Computed values

| crystal | symmetry | system | functional | remark | E_form [eV] |
|---|---|---|---|---|---|
| Al8NP7 | P-4m2 | neutral P interstitial, 64-atom cell, from the pure elements | MACE-MPA-0+D3(BJ) (machine-learned potential) | - | 2.53 |
| InGaAl3P5 | Cm, no. 8 | neutral gallium self-interstitial (Ga(i)), 30-atom supercell, elemental reference states | DFT-HSE06 | doubtful: it includes the strain energy of another functional's geometry | 3.68 |
| MoCoNi2 | I4/mmm, no. 139 | neutral hydrogen in an interstitial position (H(i)), 36-atom supercell, elemental reference states | BEEF-vdW | doubtful: it includes the strain energy of another functional's geometry | 0.42 |
| La2YLuO6 | R3, no. 146 | neutral lutetium on the lanthanum site (Lu(La)) (site 2 of 2), 30-atom supercell, elemental reference states | DFT-PBEsol | - | -0.34 |
| ScInAl | P-6m2, no. 187 | neutral indium on the aluminum site (In(Al)), 36-atom supercell, elemental reference states | DFT-HSE06 | doubtful: it includes the strain energy of another functional's geometry | 0.26 |
| Zn12In | C2/m | neutral In-on-Zn antisite (site 3 of 3), 26-atom cell, In-rich | PET-MAD-S 1.6 (machine-learned potential) | - | 0.48 |
| FrRb3Se2 | P-4m2, no. 115 | neutral vacant francium site (Va(Fr)), 24-atom supercell, elemental reference states | DFT-PBEsol | - | 2.39 |
| Ca3Ir4Ge4 | I-43m, no. 217 | neutral vacant calcium site (Va(Ca)), 33-atom supercell, elemental reference states | optB88-vdW | doubtful: it includes the strain energy of another functional's geometry | 2.41 |
| Ti4C2AsP | P-6m2, no. 187 | neutral carbon on the arsenic site (C(As)), 32-atom supercell, elemental reference states | DFT-HSE06 | doubtful: it includes the strain energy of another functional's geometry | 3.26 |
| NiCu3 | P4/mmm, no. 123 | neutral oxygen in an interstitial position (O(i)), 32-atom supercell, Ni-rich conditions | DFT-PBEsol | - | 0.59 |
| YSc2N3 | P-3m1, no. 164 | neutral vacant yttrium site (Va(Y)), 24-atom supercell, elemental reference states | WC | doubtful: it includes the strain energy of another functional's geometry | 8.91 |
| AgSn2TeSe3 | R-3m, no. 166 | neutral nitrogen in an interstitial position (N(i)), 28-atom supercell, elemental reference states | DFT-r2SCAN | - | 1.61 |
| Ti3VSi2Ge2 | Pmmm, no. 47 | neutral vanadium on the titanium site (site 2 of 3), 32-atom supercell, elemental reference states | r2SCAN+D3(BJ) | - | 0.66 |
| SrZnBiSb | C2/m | neutral Sr vacancy, 32-atom cell, from the pure elements | DFT-HSE06 | doubtful: it includes the strain energy of another functional's geometry | 3.20 |
| SrZrTeO6 | P312, no. 149 | neutral lithium in an interstitial position (Li(i)), 27-atom supercell, elemental reference states | rSCAN | doubtful: it includes the strain energy of another functional's geometry | -1.30 |
| RbBeCl3 | Cmc21, no. 36 | neutral fluorine in an interstitial position (F(i)), 30-atom supercell, elemental reference states | DFT-PBEsol | - | -1.17 |
| La2SbSe | P4/mmm, no. 123 | neutral vacant selenium site (Va(Se)), 32-atom supercell, elemental reference states | SevenNet-0 (machine-learned potential) | - | 4.52 |
| TlCuZrSe3 | Cmcm, no. 63 | neutral vacant selenium site (Va(Se)) (4-fold site), 36-atom supercell, elemental reference states | SG4 | doubtful: it includes the strain energy of another functional's geometry | 2.95 |
| Mg3ScNi4 | P4/mmm, no. 123 | neutral vacant nickel site (Va(Ni)) (next to 8 Mg and 6 Ni), 32-atom supercell, elemental reference states | DFT-r2SCAN | - | 0.49 |
| Ca2GaBi4 | I4/mmm, no. 139 | neutral vacant gallium site (Va(Ga)), 28-atom supercell, elemental reference states | DFT-PBEsol | - | 0.23 |
| GaAlAsSb | P-4m2 | neutral Al vacancy (next to 4 As), 32-atom cell, from the pure elements | DFT-PBEsol | - | 3.22 |
| Ag5Hg4P8Cl5 | C2/m, no. 12 | neutral copper in an interstitial position (Cu(i)), 44-atom supercell, elemental reference states | DFT-r2SCAN | - | 0.99 |
| La2ScZn | P4mm, no. 99 | neutral vacant zinc site (Va(Zn)), 32-atom supercell, elemental reference states | MACE-MPA-0 (machine-learned potential) | - | 1.33 |
| LaInAl | Pnma, no. 62 | neutral indium on the lanthanum site (In(La)), 24-atom supercell, elemental reference states | PET-OMAD-S (machine-learned potential) | - | 1.53 |